{"formula": "amorphous InGaZnO4", "case": "Zn atom (bonded to 4 O; 3.17 Å from the defect) at an O vacancy holding two H (charge 0; as two H on metals; the missing O was bonded to 2 In and 1 Zn; nearest metals In at 2.0 Å, In at 2.4 Å, Zn at 3.2 Å, Ga at 3.3 Å and Ga at 3.6 Å)", "xc": "HSE06 on r2SCAN geometries", "remark": "such values missed their lab check; a learned potential made the glass", "quadrupole coupling C_Q of ⁶⁷Zn [MHz]": 36.6}